Calculated properties

Formula  System  Theory  Remark  Result
α-cristobalite SiO$_2$(101) surface with 4.9 single silanol groups per nm²  band of the torsion of OH bonded to Si (mixed with the Hf-C stretch of CH3 bonded to Hf; one mode per cell) at the reacting site after the step O-H* + HfCp2Me2 → O-Hf(C5H5)2Me* + CH4, 1.6 nm² cell  rev-vdW-DF2  not checked against measurements; the product may have lower forms  per-cell infrared absorption intensity for light polarized normal to the surface 7.6 km/mol
clean Si(001)-2×1  band of the scissor of SiH2 bonded to Si (mixed with the scissor of SiH2 bonded to Ge and Si; one mode per cell) at the reacting site after the step Si2H6(g) → Si2H5* + H* (at the two atoms of one dimer (bare Si and bare Ge)), 2.4 nm² cell  r2SCAN+rVV10  not checked against measurements; the product may have lower forms  per-cell infrared absorption intensity for light polarized normal to the surface 0.2 km/mol
NH$_2$/NH-terminated β-Si$_3$N$_4$(0001) (6.0 NH$_2$ nm⁻², 6.0 NH nm⁻²)  band of the rock of CH3 bonded to C (mixed with the rock of CH2 bonded to C and N; the lower in wavenumber of 2 such; one mode per cell) at the reacting site before the step N-Hf(NH2)(NEtMe)2* + NH3 → N-Hf(NH2)2(NEtMe)* + HNEtMe (earlier: Hf(NEtMe)4 binds at N-H and loses NEtMe as HNEtMe, then NH3 replaces the grafted group's NEtMe with NH2, releasing HNEtMe), 1.5 nm² cell  GGA-PBEsol  not checked against measurements  per-cell infrared absorption intensity for light polarized normal to the surface 1.3 km/mol
clean p(2×2)-reconstructed Ge(100) surface with asymmetric dimers  band of the symmetric C-H stretch of CH3 bonded to N (the lower in wavenumber of 2 such; one mode per cell) at the reacting site after the step Hf(NEtMe)4 → Hf(NEtMe)3* + NEtMe*, 1.3 nm² cell  GGA-PBEsol  not checked against measurements; another conformer than in r2SCAN+rVV10; the product may have lower forms  per-cell infrared absorption intensity for light polarized normal to the surface 40 km/mol
clean Ru(0001)  band of the bend of CH bonded to two C, Pt and Ru (the 6th highest in wavenumber of 8 such; one mode per cell) at the reacting site after the step Pt(MeCp)Me3 → C9H15Pt* + H* (Pt(MeCp)Me3 dissociates at a C-H bond of the ring's methyl), 1.0 nm² cell  r2SCAN+rVV10  not checked against measurements; the product may have lower forms  per-cell infrared absorption intensity for light polarized normal to the surface 0.0 km/mol
GaN(10-10), with one NH2 on each top Ga and one H on each top N  band of the N-H stretch of weakly hydrogen-bonded NH bonded to three Ga (one mode per cell) at the reacting site before the step N-H* + SiMe3(NMe2) → N-SiMe3* + HNMe2, 1.0 nm² cell  GGA-PBEsol  not checked against measurements; rough, from few k-points  integrated IR absorption intensity per cell, summed over both in-plane polarisations 240 km/mol
hydroxylated m-HfO$_2$($\bar{1}$11) surface (OH coverage: 2.3 nm⁻² terminal, 2.3 nm⁻² bridging)  band of the Hf-O stretch of OH bonded to two Hf (mixed with the Hf-F stretch of F bonded to Hf and W; the higher in wavenumber of 2 such; one mode per cell) at the reacting site after the step O-H* + WF6 → O-WF5* + HF, 1.3 nm² cell  GGA-PBEsol  not checked against measurements; other bonds also changed, which the equation doesn't show; the product may have lower forms; less sure, as it couples to atoms that were held  per-cell infrared absorption intensity for light polarized normal to the surface 3.8 km/mol